First-principles data

HSE06 on r2SCAN geometries gives N-site-doped AlN (P63mc, [P]/([P]+[N]) = 2.78%, N_P = 1.3×10²¹ cm⁻³) (neutral dopants in a periodic supercell, undoped r2SCAN lattice parameters, without SOC) (remark: not checked against measurements; the valence band edge is ill-defined) a calculated mean energy of the second-lowest impurity band in the gap relative to the VBM of 0.71 eV, a calculated lowest energy of the second-lowest impurity band in the forbidden gap, measured from the valence-band maximum of 0.60 eV, a calculated top of the second-lowest impurity band in the gap above the valence band edge of 0.85 eV, an occupation of the second-lowest in-gap impurity band of 100 %, a P-projected weight of the second-lowest impurity band within the bandgap of 37 % and a P neighbor projection of the second-lowest in-gap impurity band of 14 %. TASK on r2SCAN+rVV10 geometries predicts that 2H-MoS2:Os (P63/mmc, [Os] = 7.7×10²⁰ cm⁻³, 4.17% of Mo sites) (bulk, supercell with neutral dopants, fixed undoped r2SCAN+rVV10 lattice, Wyckoff site symmetry mm2, spin-orbit coupling omitted) (remark: not checked against measurements) has a calculated mean energy of the second-lowest impurity band in the gap relative to the VBM of 1.22 eV, a calculated lowest energy of the second-lowest impurity band in the forbidden gap, measured from the valence-band maximum of 1.02 eV, a calculated top of the second-lowest impurity band in the gap above the valence band edge of 1.33 eV, an occupation of the second-lowest in-gap impurity band of 0.0 %, an Os-projected weight of the second-lowest impurity band within the bandgap of 24 % and an Os neighbor projection of the second-lowest in-gap impurity band of 11 %. HSE06 on r2SCAN geometries gives diamond (space group Fd-3m) doped with 3.12 at.% substitutional indium on carbon sites (5.5×10²¹ atoms/cm³) (neutral dopants in a periodic supercell, undoped r2SCAN lattice parameters, without SOC) (remark: not checked against measurements; its carriers are neither clearly free nor bound; the valence band edge is ill-defined) a calculated mean energy of the second-lowest impurity band in the gap relative to the VBM of 0.69 eV, a calculated lowest energy of the second-lowest impurity band in the forbidden gap, measured from the valence-band maximum of 0.38 eV, a calculated top of the second-lowest impurity band in the gap above the valence band edge of 1.66 eV, an occupation of the second-lowest in-gap impurity band of 96 %, an In-projected weight of the second-lowest impurity band within the bandgap of 27 % and an In neighbor projection of the second-lowest in-gap impurity band of 37 %.